First-principles data

[hybrid DFT (HSE06)] monoclinic Zn3Cd2MgS6 (Cm), neutral zinc antisite on the cadmium site (site 1 of 2), relative to the pure elements, supercell of 36 atoms (remark: doubtful: it includes the strain energy of another functional's geometry): defect formation enthalpy ΔH_f = -0.5 eV
[DFT (r2SCAN)] hexagonal BeNaP (P63/mmc), neutral phosphorus antisite on the beryllium site, relative to the pure elements, supercell of 54 atoms (remark: doubtful): defect formation enthalpy ΔH_f = 2.3 eV